r2SCAN+SOC predicts that Ta₄AgAu in P1 (remark: doubtful: it includes the strain energy of another functional's geometry) has an energy of mixing from Ta2Au and Ta2Ag in the C2/m structure of -2.001 meV/atom.

HSE06 gives Ta8Ag3Au in P1 (remark: doubtful: it includes the strain energy of another functional's geometry) an energy of mixing from Ta2Au and Ta2Ag in the C2/m structure of -0.368 meV/atom.